We ran r²SCAN+rVV10 on the (110) surface of WGa15Ge4Sb8Te4 in Cm and found that its surface energy is 0.7 J/m².
We ran DFT-r2SCAN on Ti$_3$ReTc$_2$ in P4/mmm, #123 and found that its bulk modulus is 225 GPa.
We ran r²SCAN+D4 on WSeS in P-3m1 and found that its exfoliation energy is 20.7 meV/Å² and its exfoliation energy without the dispersion term is 3.9 meV/Å².
We ran DFT-r2SCAN on NaRe$_2$O$_6$ in P4/mmm, #123 and found that its net moment is 0.0 μB per atom.
We ran DFT-r2SCAN on HfMn$_3$ in P3m1, #156 (no spin) and found that its shear modulus is 48.5 GPa and its Young's modulus is 136 GPa.
When a (31$\bar{2}$)-oriented surface of Hf$_4$ZrC$_4$ in Cm, #8 is calculated with DFT-r2SCAN, the surface energy is 1.9 J/m².
We ran r²SCAN+rVV10 on the (100) surface of CaPo in Fm-3m and found that its surface energy is 0.4 J/m².
We ran DFT-r2SCAN on a (112)-oriented surface of TaNbAl$_6$ in P4/mmm, #123 and found that its work function is 4.3 eV.
When a (321)-oriented surface of alpha-pentatantalum trisilicide is calculated with DFT-r2SCAN, the work function is 4.3 eV.
We ran r²SCANh on WCd8Ge7P16 in I-4 and found that its calculated band gap is 0.6 eV.
When a (010)-oriented surface of RuZn$_{16}$Sn$_{15}$As$_{24}$N$_8$ in P1, #1 is calculated with DFT-r2SCAN, the surface energy is 0.7 J/m².
When a (331)-oriented surface of LiMgIrAl in F$\bar{4}$3m, #216 is calculated with DFT-r2SCAN, the surface energy is 1.3 J/m².
When Zr$_2$TiN in Immm, #71 is calculated with DFT-r2SCAN, the elongation of the equilibrium shape is 1.04, the flatness of the equilibrium shape is 1.12, the share of the equilibrium shape on its main form of face is 41.5 %, the mean surface energy of the equilibrium shape is 1.95 J/m², the formation energy of a 5 nm particle is -0.767 eV per atom and the sphericity of the equilibrium shape is 0.91.
When a (100)-oriented surface of scandium(III) telluride in Fddd, #70 is calculated with r²SCAN+rVV10, the surface energy is 0.5 J/m².
We ran DFT-r2SCAN on Ca3SbN in Pm-3m and found that its energy of the cheapest swap of two unlike atoms is 8.40 eV.
When anti-CdI2-type Ti2O in P-3m1 is calculated with DFT-r2SCAN, the shear modulus is 121 GPa and the Young's modulus is 301 GPa.
We ran DFT-r2SCAN on Pd$_3$Te in I$\bar{4}$, #82 and found that its energy of formation is -0.2 eV per atom.
We ran RPBE on a (001)-oriented surface of SrCaSi in Pnma, #62 and found that its adsorption energy of O by RPBE is -1.27 eV.
We ran DFT-r2SCAN on a (11$\bar{2}$0)-oriented surface of V$_2$Cu$_3$Sb$_4$ in P6$_3$/mmc, #194 and found that its adsorption energy of whole H2O in r2SCAN is -0.82 eV.
We ran DFT-r2SCAN on In$_2$GeSe in I$\bar{4}$2d, #122 and found that its density is 5.34 g/cm³, its energy above competing phases is 0 meV/atom and its cohesive energy is 3.14 eV/atom.
When BaCa$_2$Au$_4$ in Immm, #71 is calculated with r²SCAN+rVV10, the elongation of the equilibrium shape is 1.02, the flatness of the equilibrium shape is 1.062, the mean surface energy of the equilibrium shape is 0.79 J/m², the formation energy of a 5 nm particle is -0.628 eV per atom and the sphericity of the equilibrium shape is 0.93.
We ran r²SCAN+rVV10 on a (0001)-oriented surface of discandium carbide in P$\bar{3}$m1, #164 and found that its surface energy is 1.1 J/m².
When InGa2Te3 in C2/m is calculated with DFT-HSE06, the calculated band gap is 1.6 eV.
When HfPtSi in Pnma, #62 is calculated with DFT-r2SCAN, the bulk modulus is 206 GPa.
When half-Heusler TaRuSb is calculated with r²SCANh, the volume is 19 Å³ per atom.
When SrNi$_4$Sn$_2$ in I4/mcm, #140 is calculated with DFT-PBEsol, the energy of formation is -0.3 eV per atom.
We ran DFT-r2SCAN on thorium sesquiselenide in Pnma, #62 and found that its energy of formation is -2.0 eV per atom. In the lab, it shows a formation enthalpy of -936 kJ/mol, or -1.94 eV/atom (298 K, static bomb calorimetry).
We ran DFT-r2SCAN on Hf$_4$GaN$_2$ in Cmcm, #63 and found that its density is 12.89 g/cm³, its energy above competing phases is 51 meV/atom, its cohesive energy is 6.71 eV/atom and its states at Fermi level is 0.31 per eV per atom.
When Er2Ni2In in Cmmm is calculated with DFT-r2SCAN (remark: 4f levels left out), the calculated band gap is 0.0 eV.
We ran the study of a defect (r²SCAN, against HSE06's band edges, with one trapped carrier's self-interaction removed) on As incorporated on the Se sublattice in MgZn$_2$Se$_3$ in Cc, #9 and found that its defect's formation energy in mid-gap, under the growth that favours it is 0.78 eV.
We ran DFT-r2SCAN on Tl4SiS4 in Cc and found that its bulk modulus is 17 GPa.
We ran DFT-HSE06 on SrWN$_3$ in C2/c, #15 and found that its calculated band gap is 2.3 eV.